formula  symmetry  system  functional  remark  formation energy [eV]
PbSi4C5  R3m  neutral Pb-on-Si antisite (site 4 of 4), 30-atom cell, from the pure elements  PBE+D3(BJ)  doubtful: it includes the strain energy of another functional's geometry  3.47
Si3C  R-3m  neutral Si vacancy (next to 3 C), supercell size: 32 atoms, chemical potential limit: Si-rich  TPSS  doubtful: it includes the strain energy of another functional's geometry  3.27
rock salt ZnO  Fm-3m  neutral Zn vacancy, supercell size: 32 atoms, chemical potential limit: Zn-rich  PET-OMat-S (machine-learned potential)  -  3.46
ordered W0.5Mo0.5SSe  P-6m2  neutral native S interstitial, 24-atom supercell, referenced to the pure elements  PBE+D3(BJ)  -  2.93
ordered Mo0.5W0.5STe  P3m1  neutral Te-on-S antisite (next to 3 Mo), 24-atom supercell, referenced to the pure elements  PBE+D3(BJ)  -  1.20
ordered Cd0.5Hg0.5I2  P-4m2  neutral Cd vacancy, 24-atom supercell, referenced to the pure elements  PBE+D3(BJ)  -  2.96
Hg2ZnTe3  C2  neutral Li at an interstitial site, 24-atom supercell, referenced to the pure elements  r2SCAN+rVV10+SOC  doubtful: it includes the strain energy of another functional's geometry  -0.45
NaInW2O8  P2  neutral O vacancy (site 3 of 4), 24-atom cell, from the pure elements  LDA  -  4.42
tetragonal SrTiO3  -  neutral Li at an interstitial site, 40-atom supercell, referenced to the pure elements  MS2  doubtful: it includes the strain energy of another functional's geometry  1.25
Ba2As2Se5  P21  neutral As vacancy (site 1 of 4), 36-atom supercell, referenced to the pure elements  SevenNet-0 (machine-learned potential)  -  0.87
TaWMoP3  Amm2  neutral P vacancy (next to 2 Mo and 4 Ta), 30-atom cell, from the pure elements  vdW-DF-cx  doubtful: it includes the strain energy of another functional's geometry  3.53
Sb2Te3  R-3m  neutral Te-on-Sb antisite, under -1% of biaxial strain in the (0001) plane, 35-atom cell, Sb-rich  revPBE+D3(BJ)  doubtful: it includes the strain energy of another functional's geometry  1.04